- K2NaPdF6 (I4/mmm): r2SCAN meta-GGA electric field gradient (EFG) V_zz at potassium nuclei 0.59 ×10²¹ V/m², asymmetry parameter η of the K EFG tensor 0.00, magnitude of the K quadrupole coupling constant 0.854 MHz, highest K NQR frequency 0.427 MHz, electric field gradient (EFG) V_zz at sodium nuclei -0.61 ×10²¹ V/m², asymmetry parameter η of the Na EFG tensor 0.00
- Ag1 Cl1 Cs2 F8 (Immm): r2SCAN meta-GGA electric field gradient (EFG) V_zz at chlorine nuclei -76.4 ×10²¹ V/m², asymmetry parameter η of the Cl EFG tensor 0.00, magnitude of the Cl quadrupole coupling constant 151 MHz, highest Cl NQR frequency 75.4 MHz
- Co1 Nd1 Si1 (P4/nmm): r2SCAN meta-GGA electric field gradient (EFG) V_zz at cobalt nuclei -4.92 ×10²¹ V/m², asymmetry parameter η of the Co EFG tensor 0.74, magnitude of the Co quadrupole coupling constant 49.9 MHz, highest Co NQR frequency 10.1 MHz, electric field gradient (EFG) V_zz at silicon nuclei 1.09 ×10²¹ V/m², asymmetry parameter η of the Si EFG tensor 0.31
- Ba2 Pu1 S6 Sc1 (P2₁/c): r²SCAN+rVV10 electric field gradient (EFG) V_zz at barium nuclei -3.99 ×10²¹ V/m², asymmetry parameter η of the Ba EFG tensor 0.90, magnitude of the Ba quadrupole coupling constant 22.8 MHz, highest Ba NQR frequency 12.8 MHz, electric field gradient (EFG) V_zz at scandium nuclei 0.35 ×10²¹ V/m², asymmetry parameter η of the Sc EFG tensor 0.17
- Cl6 Cr1 Gd1 (C2): r²SCAN+U+rVV10 electric field gradient (EFG) V_zz at gadolinium nuclei 8.68 ×10²¹ V/m², asymmetry parameter η of the Gd EFG tensor 0.33, magnitude of the Gd quadrupole coupling constant 267 MHz, highest Gd NQR frequency 136 MHz, electric field gradient (EFG) V_zz at chromium nuclei -0.63 ×10²¹ V/m², asymmetry parameter η of the Cr EFG tensor 0.48
- C₁₆H₁₇NO₆ (P1̄): r²SCAN+rVV10 electric field gradient (EFG) V_zz at nitrogen nuclei -2.40 ×10²¹ V/m², asymmetry parameter η of the N EFG tensor 0.08, magnitude of the N quadrupole coupling constant 1.19 MHz, highest N NQR frequency 0.913 MHz
- Sr2AuZn4Sn3 (P-4m2): r2SCAN meta-GGA electric field gradient (EFG) V_zz at strontium nuclei -1.99 ×10²¹ V/m², asymmetry parameter η of the Sr EFG tensor 0.74, magnitude of the Sr quadrupole coupling constant 14.6 MHz, highest Sr NQR frequency 2.33 MHz
- Y3AuAl3Sn2 (P-62m): r2SCAN meta-GGA electric field gradient (EFG) V_zz at tin nuclei -17.0 ×10²¹ V/m², asymmetry parameter η of the Sn EFG tensor 0.00
- Ag1 La8 Zn2 (C2/m): r2SCAN meta-GGA electric field gradient (EFG) V_zz at silver nuclei -2.34 ×10²¹ V/m², asymmetry parameter η of the Ag EFG tensor 0.33, electric field gradient (EFG) V_zz at zinc nuclei -2.91 ×10²¹ V/m², asymmetry parameter η of the Zn EFG tensor 0.26, magnitude of the Zn quadrupole coupling constant 8.60 MHz, highest Zn NQR frequency 2.54 MHz
- Nb1 Si1 Y1 (I4/mmm): r2SCAN meta-GGA electric field gradient (EFG) V_zz at silicon nuclei -0.47 ×10²¹ V/m², asymmetry parameter η of the Si EFG tensor 0.00
- Li2 Se4 Ta1 V1 (P6̄m2): r2SCAN meta-GGA electric field gradient (EFG) V_zz at lithium nuclei -0.04 ×10²¹ V/m², electric field gradient (EFG) V_zz at tantalum nuclei -7.78 ×10²¹ V/m², asymmetry parameter η of the Ta EFG tensor 0.01, magnitude of the Ta quadrupole coupling constant 596 MHz, highest Ta NQR frequency 128 MHz, electric field gradient (EFG) V_zz at vanadium nuclei 3.14 ×10²¹ V/m²
- Sc12TiIn3 (P4/mmm): r2SCAN meta-GGA electric field gradient (EFG) V_zz at titanium nuclei -1.84 ×10²¹ V/m², asymmetry parameter η of the Ti EFG tensor 0.00, magnitude of the Ti quadrupole coupling constant 11.0 MHz, highest Ti NQR frequency 2.35 MHz